Calculated properties

Formula & Space group & Theory & Result \\
\hline
tetragonal Sr$_{3}$In$_{2}$O$_{5}$F$_{2}$ & #139 & DFT-HSE06 & calculated band gap 3.2 eV \\
tetragonal La$_{5}$Sb$_{2}$AsN & #123 & r²SCAN+rVV10 & unscreened plasma energy of free electrons 2.91 eV; least unscreened plasma energy over polarisations 1.52 eV; lowest plasmon 12.21 eV; sunlight absorbed by an opaque piece 62 %; daylight through a 10 nm film 44 %; width of hyperbolic range 0.00 eV \\
Rb6Au2I3Cl & C2/m & r²SCAN+rVV10 & mean Bader basin volume (Rb) 29.9 Å³; mean Bader basin volume (Au) 53.4 Å³; mean Bader basin volume (I) 62.2 Å³; mean Bader basin volume (Cl) 42.5 Å³ \\
SnTa2Te4 & P21/c & r²SCAN+rVV10 & band centre from the Fermi level (filled shells, Te 5s) -11.84 eV; electrons per atom (filled shells, Te 5p) 4.2; band centre from the Fermi level (filled shells, Te 5p) -3.56 eV \\
triclinic RbCuAuCl$_{6}$ & #1 & r²SCAN+rVV10 & energy above hull 82 meV/atom; cohesive energy 2.82 eV/atom; density 3.78 g/cm³; formation energy with spin-orbit coupling -0.981 eV/atom \\
triclinic C$_{19}$H$_{16}$N$_{4}$S & #2 & r²SCAN+rVV10 & electron effective mass 13.00 electron masses \\
monoclinic MnICl$_{3}$ & #14 & r²SCAN+U+rVV10 & volume 27 Å³ per atom \\
trigonal CuCoGaF$_{6}$ & #163 & DFT-HSE06 & sizes of the largest moments within atomic spheres (Co) 2.66 μB \\
tetragonal YAu$_{2}$InGa & #129 & DFT-r2SCAN & states at the Fermi level per eV per atom of its element (Y 4d) 0.90; states at the Fermi level per eV per atom of its element (Au 5d) 0.11; states at the Fermi level per eV per atom of its element (In 5s) 0.039; states at the Fermi level per eV per atom of its element (In 5p) 0.35; states at the Fermi level per eV per atom of its element (Ga 4s) 0.043; states at the Fermi level per eV per atom of its element (Ga 4p) 0.49 \\
monoclinic Br2Cl6In3U & C2/m & r²SCAN+U & energy above hull 96 meV/atom; density 4.09 g/cm³ \\
orthorhombic HfZrNi & #69 & DFT-r2SCAN & states at the Fermi level 0.76 per eV per atom \\
tetragonal CoMnFeO$_{4}$ & #91 & r²SCAN+U & magnetisation 0.92 T \\
tetragonal MnIr$_{5}$Zn$_{2}$B$_{2}$ & #127 & DFT-r2SCAN & formation energy -0.3 eV per atom \\
cubic SrAcZn$_{2}$ & #225 & DFT-r2SCAN & absorption of a small sphere in water (400 to 700 nm) 17 μm²/μm³; absorption of a small sphere in water (700 to 1350 nm) 5.8 μm²/μm³ \\
orthorhombic Cu$_{6}$AgAu$_{5}$ & #65 & DFT-r2SCAN & states at the Fermi level per eV per atom of its element (Cu 3d) 0.097; states at the Fermi level per eV per atom of its element (Ag 4d) 0.054; states at the Fermi level per eV per atom of its element (Au 5d) 0.091 \\
orthorhombic Mg$_{14}$ZnMnO$_{16}$ & #47 & r²SCAN+U & mean Bader charge (Mg) 1.74 e; mean Bader charge (Zn) 1.30 e; mean Bader charge (Mn) 1.46 e; mean Bader charge (O) -1.70 e \\